{"compound": "ordered GeSe0.25S0.75", "space_group": "P-1, no. 2", "system": "interstitial fluorine atom, ordered alloy", "method": "HSE06", "d_NN(F–Ge) at q = +1 [Å]": 1.74, "d_NN(F–Ge) at q = -1 [Å]": 2.06}